DFT results

RPBE run on hexagonal ZrMoS4 (P-6m2, No. 187) finished: average DOS within approximately ±0.4 eV of the Fermi level = 0.172 states/eV per atom
DFT (PBEsol) run on fct PtFe, neutral H interstitial, 32-atom supercell (remark: not the ground state) finished: average DOS within approximately ±0.4 eV of the Fermi level = 1.057 states/eV per atom, net magnetic moment of the simulation cell (spin only) = 0.000 Bohr magnetons, largest on-site spin moment = 2.807 Bohr magnetons
WC run on hcp Cd(10-10) surface (P63/mmc, No. 194), t_film = 10.2 Å finished: average DOS within approximately ±0.4 eV of the Fermi level = 0.347 states/eV per atom
r2SCAN meta-GGA run on FeCoPtNi (Pmmm), Ag substituting for Co, 1 in 8 finished: average DOS within approximately ±0.4 eV of the Fermi level = 0.491 states/eV per atom, spin polarization ratio near the Fermi energy = -48.09 %, net magnetic moment of the simulation cell (spin only) = 46.26 Bohr magnetons, largest on-site spin moment = 3.198 Bohr magnetons
optB86b-vdW run on tetragonal SnSiTe (P4/nmm, No. 129) finished: average DOS within approximately ±0.4 eV of the Fermi level = 0.413 states/eV per atom
DFT (PBEsol) run on tetragonal AuAg9InSn (P4mm, No. 99), neutral Ag-site vacancy (next to 8 Ag and 4 Au), 24-atom supercell finished: average DOS within approximately ±0.4 eV of the Fermi level = 0.303 states/eV per atom
AM05 run on trigonal TaMoCN (P3m1, No. 156) finished: average DOS within approximately ±0.4 eV of the Fermi level = 0.316 states/eV per atom
DFT (PBEsol) run on W3GeSi5 (Fmm2), neutral W vacancy (next to 1 Ge and 9 Si), 27-atom cell finished: average DOS within approximately ±0.4 eV of the Fermi level = 0.177 states/eV per atom
DFT (PBE) run on cubic TiNbRu2 (Fm-3m, No. 225), neutral Nb-site vacancy, 32-atom supercell finished: average DOS within approximately ±0.4 eV of the Fermi level = 0.550 states/eV per atom
DFT (PBE) run on tetragonal CoCuAl2 (P4/mmm, No. 123) finished: average DOS within approximately ±0.4 eV of the Fermi level = 0.443 states/eV per atom
PBE+D3(BJ) run on orthorhombic LiMg (Amm2, No. 38), neutral H interstitial, 32-atom simulation cell, -1.5% equibiaxial strain parallel to (10-10) finished: average DOS within approximately ±0.4 eV of the Fermi level = 0.421 states/eV per atom
r2SCAN meta-GGA run on tetragonal TiMoRh3Co3 (P4mm, No. 99) finished: average DOS within approximately ±0.4 eV of the Fermi level = 0.783 states/eV per atom
r2SCAN meta-GGA run on Hf3ZrN4 (Pm-3m) finished: average DOS within approximately ±0.4 eV of the Fermi level = 0.305 states/eV per atom, formation energy referenced to the Fm-3m phases of HfN and ZrN = 3.327 meV/atom
r²SCAN+rVV10 run on NbMoTe4 (P-6m2), Sb substituting for Te (next to 3 Mo), under +2.4% of biaxial strain in the (0001) plane, 6.25% Sb (remark: doubtful: the cells may differ in a second way, such as a distortion that only some of them made, so their differences needn't come from the stated change) finished: average DOS within approximately ±0.4 eV of the Fermi level = 0.478 states/eV per atom
DFT (PBEsol) run on HfTi3N4 (Pmmm), neutral Hf vacancy, 32-atom cell finished: average DOS within approximately ±0.4 eV of the Fermi level = 0.386 states/eV per atom
r2SCAN meta-GGA run on cubic Ag3Ir (Pm-3m, No. 221) finished: average DOS within approximately ±0.4 eV of the Fermi level = 0.725 states/eV per atom
r²SCAN+rVV10 run on trigonal HfMoSe3Te (P3m1, No. 156), Ta substituting for Mo, sublattice concentration 1/4 finished: average DOS within approximately ±0.4 eV of the Fermi level = 0.459 states/eV per atom
r2SCAN meta-GGA run on Ni2ZnGe (Fm-3m), neutral Ge vacancy, 32-atom cell finished: average DOS within approximately ±0.4 eV of the Fermi level = 0.493 states/eV per atom
DFT (PBEsol) run on cubic Be4ReGa (F-43m, No. 216), Cd substituting for Ga, sublattice concentration 1/4 finished: average DOS within approximately ±0.4 eV of the Fermi level = 0.465 states/eV per atom
r2SCAN meta-GGA run on AuCu3-type LaBi3 (remark: doubtful) finished: average DOS within approximately ±0.4 eV of the Fermi level = 0.518 states/eV per atom
r2SCAN meta-GGA run on shandite-type Co3Pb2S2 (R-3m, No. 166), Al substituting for Pb (8-fold site), 25% Al substitution finished: average DOS within approximately ±0.4 eV of the Fermi level = 0.389 states/eV per atom, spin polarization ratio near the Fermi energy = -11.88 %, net magnetic moment of the simulation cell (spin only) = 4.79 Bohr magnetons, largest on-site spin moment = 1.484 Bohr magnetons
r2SCAN meta-GGA run on trigonal SnGeSi (P3m1, No. 156), Ga substituting for Sn (next to 4 Si), sublattice concentration 1/8 finished: average DOS within approximately ±0.4 eV of the Fermi level = 0.115 states/eV per atom
DFT (PBEsol) run on TiBiRu2O6 (R3) (remark: doubtful) finished: average DOS within approximately ±0.4 eV of the Fermi level = 0.414 states/eV per atom, spin polarization ratio near the Fermi energy = -39.22 %
r2SCAN meta-GGA run on cubic YIn3N4 (Pm-3m, No. 221), neutral N-site vacancy (next to 4 In and 2 Y), 32-atom supercell finished: average DOS within approximately ±0.4 eV of the Fermi level = 0.146 states/eV per atom